Simulation summary

| Crystal | Symmetry | Theory | Result |
|---|---|---|---|
| CaMnIn4O8 | R3m | r2SCAN+U | nearest neighbours (In–O) 2.11 Å; nearest neighbours (Mn–O) 2.16 Å; nearest neighbours (Ca–O) 2.19 Å |
| intermetallic TiV₄W | F4̄3m | r2SCAN | nearest neighbours (V–V) 2.47 Å; nearest neighbours (Ti–V) 2.90 Å; nearest neighbours (V–W) 2.90 Å |
| tetragonal AgTaO₃ | - | r2SCAN | nearest neighbours (Ta–O) 1.98 Å; nearest neighbours (Ag–O) 2.55 Å |
| potassium yttrium uranium telluride K₄Y₃UTe₈ | R3̄m | r2SCAN+rVV10 | nearest neighbours (Y–Te) 3.10 Å; nearest neighbours (U–Te) 3.17 Å; nearest neighbours (K–Te) 3.44 Å |
| TlNiAsBr6 | P312 | r2SCAN+U+rVV10 | nearest neighbours (Ni–Br) 2.56 Å; nearest neighbours (As–Br) 2.65 Å; nearest neighbours (Tl–Br) 3.23 Å |
| TlAg2MoCl8 | P-1 | r2SCAN+U+rVV10 | nearest neighbours (Mo–Cl) 2.46 Å; nearest neighbours (Tl–Cl) 2.51 Å; nearest neighbours (Ag–Cl) 2.70 Å |
| Li₄Co₃Mn(PO₄)₄ | Pm | r2SCAN+U | nearest neighbours (P–O) 1.52 Å; nearest neighbours (Co–O) 2.06 Å; nearest neighbours (Li–O) 2.07 Å; nearest neighbours (Mn–O) 2.11 Å |
| La20Cu9O40 | P-1 | r2SCAN | nearest neighbours (Cu–O) 1.82 Å; nearest neighbours (La–O) 2.31 Å |
| intermetallic ZnGa₄Al₇ | P3̄m1 | r2SCAN | nearest neighbours (Zn–Al) 2.75 Å; nearest neighbours (Al–Al) 2.81 Å; nearest neighbours (Ga–Al) 2.83 Å |
| C₄H₆CaN₆O₈P₂ | P2₁/c | r2SCAN+rVV10 | nearest neighbours (N–H) 1.02 Å; nearest neighbours (C–O) 1.23 Å; nearest neighbours (P–O) 1.48 Å; nearest neighbours (Ca–O) 2.27 Å |
| C₆H₁₃O₃P | P2₁/m | r2SCAN+rVV10 | nearest neighbours (H–O) 1.01 Å; nearest neighbours (C–H) 1.09 Å; nearest neighbours (P–O) 1.52 Å |
| BaCa2Ga | P4/mmm | r2SCAN | nearest neighbours (Ca–Ga) 3.19 Å; nearest neighbours (Ba–Ba) 3.79 Å |
| Tl₂PbGeBr₆ | P2₁/c | r2SCAN+rVV10 | nearest neighbours (Ge–Br) 2.78 Å; nearest neighbours (Pb–Br) 2.99 Å; nearest neighbours (Tl–Br) 3.27 Å |
| FrRbAt2O6 | Pm | r2SCAN | nearest neighbours (At–O) 1.94 Å; nearest neighbours (Rb–O) 3.14 Å; nearest neighbours (Fr–O) 3.20 Å |
| SrIn8Bi6 | R-3 | r2SCAN+rVV10 | nearest neighbours (In–Bi) 3.06 Å; nearest neighbours (Sr–Bi) 3.50 Å |
| BaAmF5 | C2/c | r2SCAN | nearest neighbours (Am–F) 2.35 Å; nearest neighbours (Ba–F) 2.70 Å |